DFT results

We ran r²SCAN on GeTe in R3m (polar rhombohedral structure, in tension along [10-1-1], other stresses relaxed) and found that its true tensile stress at 1% strain is 0.36 GPa, its true tensile stress at 2.5% strain is 0.83 GPa, its true tensile stress at 5% strain is 1.27 GPa, its true tensile stress at 5.6% strain is 1.35 GPa, its true tensile stress at 6.2% strain is 1.41 GPa and its true tensile stress at 6.9% strain is 1.47 GPa. When VN in Fm-3m, #225 (under [111] uniaxial tensile stress) is calculated with r²SCAN (remark: in r2SCAN the structure is unstable, or nearly so, even before it's strained), the true tensile stress at 45% strain is 113.4 GPa, the true tensile stress at 47.5% strain is 114.3 GPa, the true tensile stress at 50% strain is 114.5 GPa, the true tensile stress at 52.5% strain is 114.3 GPa, the true tensile stress at 55% strain is 113.7 GPa and the true tensile stress at 57.5% strain is 112.1 GPa. We ran r²SCAN on an ordered alloy formed by replacing 1 out of every 8 P atoms with Sb in InP in F-43m, #216 (charge-neutral In8P7Sb cell with F-43m symmetry, under [111] uniaxial tensile stress, remaining stresses zero) and found that its true tensile stress at 1% strain is 1.04 GPa, its true tensile stress at 2.5% strain is 2.57 GPa, its true tensile stress at 5% strain is 5.04 GPa, its true tensile stress at 7.5% strain is 7.25 GPa, its true tensile stress at 10% strain is 9.15 GPa and its true tensile stress at 12.5% strain is 10.5 GPa. When an ordered alloy formed by replacing 1 out of every 16 Cu atoms with Mn in Cu in Fm-3m, #225 (Cu15Mn (neutral, Im-3m), loaded in tension along [110] with the transverse and shear stresses relaxed) is calculated with GGA-PBEsol, the true tensile stress at 8.8% strain is 5.15 GPa and the true tensile stress at 10% strain is 4.56 GPa. When NbAl3 in I4/mmm (D022 structure, in tension along [001], other stresses relaxed) is calculated with GGA-PBEsol, the true tensile stress at 15% strain is 27.4 GPa. When TiAl in P4/mmm (L10 structure, under a constant hydrostatic tension of 2 GPa, in tension along [001], other stresses relaxed, stress and strain counted from the hydrostatic state) is calculated with RPBE (remark: past the first instability in r2SCAN), the true tensile stress at 20% strain is 19.2 GPa, the true tensile stress at 22.5% strain is 20.9 GPa, the true tensile stress at 25% strain is 22.2 GPa, the true tensile stress at 27.5% strain is 23.1 GPa, the true tensile stress at 30% strain is 23.8 GPa and the true tensile stress at 32.5% strain is 24.2 GPa. We ran RPBE on ZrC in Fm-3m, #225 (under [111] uniaxial tensile stress) (remark: past the first instability in r2SCAN) and found that its true tensile stress at 32.5% strain is 71.2 GPa, its true tensile stress at 35% strain is 71.7 GPa, its true tensile stress at 37.5% strain is 71.3 GPa and its true tensile stress at 40% strain is 69.5 GPa. When an ordered alloy with As on 1 of 16 Ge sites in Ge in Fd-3m (neutral Ge15As cell of symmetry F-43m, in tension along [111], other stresses relaxed) is calculated with RPBE, the true tensile stress at 15% strain is 9.18 GPa, the true tensile stress at 17.5% strain is 9.45 GPa, the true tensile stress at 18.8% strain is 9.35 GPa and the true tensile stress at 20% strain is 8.46 GPa. We ran RPBE on BeTe in F-43m, #216 (under [100] uniaxial tensile stress) and found that its true tensile stress at 15% strain is 11.3 GPa, its true tensile stress at 17.5% strain is 13.0 GPa, its true tensile stress at 20% strain is 14.5 GPa, its true tensile stress at 22.5% strain is 15.9 GPa, its true tensile stress at 25% strain is 17.2 GPa and its true tensile stress at 27.5% strain is 18.4 GPa. When Ru in Fm-3m, #225 (under [221] uniaxial tensile stress) is calculated with RPBE, the true tensile stress at 1% strain is 4.84 GPa and the true tensile stress at 2.5% strain is 11.4 GPa. When Au in Fm-3m, #225 (under [111] uniaxial tensile stress) is calculated with GGA-PBEsol (remark: past the first instability in r2SCAN), the true tensile stress at 5% strain is 4.77 GPa. When CuI in F-43m (in tension along [100], other stresses relaxed) is calculated with GGA-PBEsol (remark: past the first instability in r2SCAN), the true tensile stress at 60% strain is 16.0 GPa, the true tensile stress at 62.5% strain is 15.9 GPa, the true tensile stress at 65% strain is 15.7 GPa and the true tensile stress at 67.5% strain is 15.3 GPa. When BN in P63mc, #186 (hexagonal wurtzite, tensile loading parallel to [2-1-10], cell otherwise free to deform) is calculated with GGA-PBEsol (remark: past the first instability in r2SCAN), the true tensile stress at 17.5% strain is 90.6 GPa, the true tensile stress at 20% strain is 94.1 GPa, the true tensile stress at 22.5% strain is 95.9 GPa, the true tensile stress at 25% strain is 96.0 GPa, the true tensile stress at 27.5% strain is 94.7 GPa and the true tensile stress at 30% strain is 91.9 GPa. We ran RPBE on an ordered alloy formed by replacing 1 out of every 16 W atoms with Al in W in Im-3m, #229 (W15Al cell in Pm-3m, no net charge, uniaxial-stress tension in [100], other stress components zero) and found that its true tensile stress at 1% strain is 3.45 GPa, its true tensile stress at 2.5% strain is 8.16 GPa, its true tensile stress at 5% strain is 14.7 GPa, its true tensile stress at 7.5% strain is 19.5 GPa, its true tensile stress at 10% strain is 22.1 GPa and its true tensile stress at 12.5% strain is 23.2 GPa. When TiN in Fm-3m, #225 (under [221] uniaxial tensile stress) is calculated with RPBE (remark: past the first instability in r2SCAN), the true tensile stress at 12.5% strain is 39.8 GPa. We ran r²SCAN on Ni2Si in Pnma (Co2Si-type structure, axes b < a < c, in tension along [001], other stresses relaxed) and found that its true tensile stress at 1% strain is 2.41 GPa, its true tensile stress at 2.5% strain is 5.64 GPa, its true tensile stress at 5% strain is 9.67 GPa, its true tensile stress at 7.5% strain is 12.2 GPa, its true tensile stress at 10% strain is 13.4 GPa and its true tensile stress at 12.5% strain is 14.0 GPa. When NaCl in Fm-3m, #225 (under [111] uniaxial tensile stress) is calculated with GGA-PBEsol (remark: past the first instability in r2SCAN), the true tensile stress at 52.5% strain is 12.3 GPa, the true tensile stress at 55% strain is 12.2 GPa, the true tensile stress at 57.5% strain is 12.2 GPa, the true tensile stress at 60% strain is 12.0 GPa and the true tensile stress at 62.5% strain is 11.8 GPa. When HfSi2 in Cmcm, #63 (C49 (axes c < a < b), relaxed uniaxial tension in the [100] direction) is calculated with RPBE (remark: past the first instability in r2SCAN), the true tensile stress at 12.5% strain is 16.7 GPa, the true tensile stress at 15% strain is 18.6 GPa, the true tensile stress at 17.5% strain is 19.9 GPa, the true tensile stress at 20% strain is 20.8 GPa, the true tensile stress at 21% strain is 20.9 GPa and the true tensile stress at 22.5% strain is 20.7 GPa. We ran GGA-PBEsol on SnAu in P63/mmc, #194 (NiAs-type phase, stretched in the [0001] direction under uniaxial stress conditions) and found that its true tensile stress at 1% strain is 1.13 GPa, its true tensile stress at 2.5% strain is 2.54 GPa, its true tensile stress at 5% strain is 4.22 GPa, its true tensile stress at 6.2% strain is 4.60 GPa, its true tensile stress at 7.5% strain is 4.65 GPa and its true tensile stress at 8.8% strain is 4.48 GPa. When NbN in Fm-3m, #225 (stretched along [111] with all other stress components relaxed to a constant 2 GPa hydrostatic tension, stress and strain in excess of their hydrostatic values) is calculated with RPBE (remark: in r2SCAN the structure is unstable, or nearly so, even before it's strained), the true tensile stress at 30% strain is 63.5 GPa, the true tensile stress at 32.5% strain is 68.7 GPa, the true tensile stress at 35% strain is 73.5 GPa, the true tensile stress at 37.5% strain is 77.7 GPa, the true tensile stress at 40% strain is 81.2 GPa and the true tensile stress at 42.5% strain is 83.9 GPa. When Fe in Im-3m (in tension along [110], other stresses relaxed) is calculated with GGA-PBEsol (remark: functionals differ widely for this metal; past the first instability in PBEsol), the true tensile stress at 15% strain is 30.2 GPa, the true tensile stress at 17.5% strain is 32.2 GPa, the true tensile stress at 20% strain is 33.4 GPa, the true tensile stress at 22.5% strain is 34.8 GPa, the true tensile stress at 25% strain is 36.2 GPa and the true tensile stress at 27.5% strain is 37.4 GPa. We ran RPBE on SiC in F-43m (under a constant hydrostatic pressure of 8 GPa, in tension along [100], other stresses relaxed, stress and strain counted from the hydrostatic state) and found that its true tensile stress at 1% strain is 3.31 GPa, its true tensile stress at 2.5% strain is 8.48 GPa, its true tensile stress at 5% strain is 17.5 GPa, its true tensile stress at 7.5% strain is 26.9 GPa, its true tensile stress at 10% strain is 36.5 GPa and its true tensile stress at 12.5% strain is 45.9 GPa. When ZnO in P63mc, #186 (wurtzite-type, uniaxial tensile stress ∥ [0001] added to a fixed isotropic tension of 2 GPa, cell otherwise relaxed, stress and strain taken from the prestressed state) is calculated with RPBE, the true tensile stress at 1% strain is 1.43 GPa, the true tensile stress at 2.5% strain is 3.62 GPa, the true tensile stress at 5% strain is 7.42 GPa, the true tensile stress at 7.5% strain is 11.0 GPa, the true tensile stress at 10% strain is 13.9 GPa and the true tensile stress at 11.2% strain is 14.6 GPa. When an ordered alloy formed by replacing 1 out of every 16 Mo atoms with Ru in Mo in Im-3m, #229 (Mo15Ru cell in Pm-3m, no net charge, uniaxial-stress tension in [100], other stress components zero) is calculated with GGA-PBEsol, the true tensile stress at 1% strain is 3.71 GPa, the true tensile stress at 2.5% strain is 8.87 GPa, the true tensile stress at 5% strain is 16.4 GPa, the true tensile stress at 7.5% strain is 21.8 GPa, the true tensile stress at 10% strain is 25.3 GPa and the true tensile stress at 11.2% strain is 26.0 GPa.